Calculated properties

At the optB86b-vdW level, the (001) surface of B19 TiPd in Pmma (9.8 Å film) (remark: doubtful: it includes the strain energy of another functional's geometry) shows a surface formation energy of 2.0 J m-2.
At the LAK level, the (110) face of IrSbS in Pmn2$_{1}$, No. 31 (t$_{film}$ = 12.1 Å) (remark: doubtful: it includes the strain energy of another functional's geometry) shows a surface formation energy of 0.9 J m-2.
According to MACE-MPA-0 (machine-learned potential), the (001) face of S-MgCuAl$_{2}$ (t$_{film}$ = 7.1 Å) has a surface formation energy of 1.2 J m-2.
According to LDA, the (11-20) face of RuIr in R-3m, No. 166 (t$_{film}$ = 8.1 Å) (remark: doubtful: it includes the strain energy of another functional's geometry) has a surface formation energy of 3.8 J m-2.